DFT-r2SCAN run on CaAg3Zn2 in Cmcm finished: nearest-neighbour Ag–Zn distance = 2.60 Å, nearest-neighbour Ca–Ag distance = 3.26 Å
r2SCAN+rVV10 run on C2H6Br3InSe in Pnma finished: nearest-neighbour C–H distance = 1.09 Å, nearest-neighbour C–Se distance = 1.95 Å, nearest-neighbour In–Br distance = 2.51 Å
DFT-r2SCAN run on tetragonal YIr2Ge2 in I4/mmm, no. 139, 193Ir nuclear gamma resonance (NGR) spectrum finished: Ir isomer shift relative to Ir metal = -0.71 mm/s
r2SCAN+U run on monoclinic KFeMo2O8 in C2/c, no. 15 finished: V_zz at the K nucleus = -1.40 ×10²¹ V/m², asymmetry parameter of the electric field gradient at K = 0.30, magnitude of e²qQ/h at the K site = 2.04 MHz, max. NQR freq. (K) = 1.04 MHz, V_zz at the Fe nucleus = 0.97 ×10²¹ V/m², asymmetry parameter of the electric field gradient at Fe = 0.70
DFT-r2SCAN run on tetragonal Ta2IrPd in P4/mmm, no. 123 finished: mean Bader effective charge Q_B of Ta = 1.10 e, mean Bader effective charge Q_B of Ir = -1.27 e, mean Bader effective charge Q_B of Pd = -0.93 e
DFT-r2SCAN run on tetragonal Ce2TcNi3Si4 in P-4m2, no. 115 finished: formation energy per atom = -0.80 eV per atom
DFT-r2SCAN run on monoclinic Cu2SiSe3 in Cc, no. 9 finished: 3d-projected electron count per Cu site in the occupied bands = 9.8, Cu 3d-band center vs. VBM (occupied states) = -2.07 eV, 3p-projected electron count per Si site in the occupied bands = 2.3, 4p-projected electron count per Se site in the occupied bands = 4.6, Se 4p-band center vs. VBM (occupied states) = -4.23 eV
DFT-r2SCAN run on orthorhombic CaAlSi2 in Pnma, no. 62 finished: mean Bader effective charge Q_B of Ca = 1.36 e, mean Bader effective charge Q_B of Al = 1.54 e, mean Bader effective charge Q_B of Si = -1.45 e
DFT-r2SCAN run on KPuP2S7 in P21/c finished: Pugh's ductility index (B/G) = 1.97, longitudinal acoustic velocity = 3.35 km s⁻¹, transverse sound velocity = 1.84 km s⁻¹, average acoustic velocity = 2.05 km s⁻¹, characteristic Debye temperature Θ = 209 K, amorphous limit of the lattice thermal conductivity = 0.46 W/mK
DFT-r2SCAN run on tetragonal SrHCl in P4/nmm, no. 129 finished: effective mass of electrons = 0.55 m_0
r2SCAN+rVV10 run on orthorhombic Au3SnBi2 in Cmcm, no. 63 finished: single-crystal elastic constant C11 = 109 GPa, single-crystal elastic constant C12 = 86.8 GPa, single-crystal elastic constant C13 = 69.3 GPa, single-crystal elastic constant C22 = 110 GPa, single-crystal elastic constant C23 = 67.6 GPa, single-crystal elastic constant C33 = 162 GPa
DFT-r2SCAN run on MgZnGa5 in P4/mmm finished: ε_1 at 633 nm = -38, ε″(633 nm) = 31
DFT-r2SCAN run on rhombohedral PtCuZn6 in R-3m, no. 166 finished: mean Bader effective charge Q_B of Pt = -1.14 e, mean Bader effective charge Q_B of Cu = -0.27 e, mean Bader effective charge Q_B of Zn = 0.24 e
r2SCAN+U run on Rb5NpF9 in Cmc21 finished: formation energy per atom = -3.34 eV per atom
DFT-r2SCAN run on tetragonal Sr2RhPd4Sn3 in P-4m2, no. 115 finished: 5p-projected electron count per Sn site in the occupied bands = 2.9, occupied Sn 5p band center relative to the Fermi level = -2.88 eV
DFT-r2SCAN run on CeBi2Cu2O4S2 in I4/mmm finished: atomic volume = 15.6 Å³/atom
DFT-r2SCAN run on CdB2O2(OH)4 in C2/c finished: formation energy per atom = -1.71 eV per atom
r2SCAN+rVV10 run on orthorhombic Sr3Pt4Sb4 in Immm, no. 71 finished: mean Bader effective charge Q_B of Sr = 1.46 e, mean Bader effective charge Q_B of Pt = -1.14 e, mean Bader effective charge Q_B of Sb = 0.05 e
DFT-HSE06 run on orthorhombic KFeF4 in Pnma, no. 62 finished: maximum absolute local magnetic moment on Fe (atomic-sphere integration) = 4.07 μ_B, maximum absolute local magnetic moment on F (atomic-sphere integration) = 0.11 μ_B
r2SCAN+rVV10 run on orthorhombic GeF2 in P212121, no. 19 finished: single-crystal elastic constant C44 = 15.3 GPa, single-crystal elastic constant C55 = 8.7 GPa, single-crystal elastic constant C66 = 17.0 GPa
DFT-r2SCAN run on rhombohedral Mg2ZnTeO6 in R3, no. 146 finished: G = 63.2 GPa, Young modulus = 166 GPa, Poisson's ratio (μ) = 0.31, ρ = 5.25 g/cm^3, bulk modulus = 146 GPa, universal elastic anisotropy index = 1.1
DFT-r2SCAN run on tetragonal ordered CoIn0.5Ga0.5 in P4/mmm, no. 123 finished: D(E_F) = 0.43 per eV per atom
DFT-r2SCAN run on BAM (MgAlB14) finished: CIE 1976 lightness = 55, a* (CIELAB colour) = 1, b* = -8, chroma C* = 8
DFT-r2SCAN run on Mg2NiCu in Fm-3m finished: nearest-neighbour Mg–Cu distance = 2.66 Å, nearest-neighbour Mg–Ni distance = 2.66 Å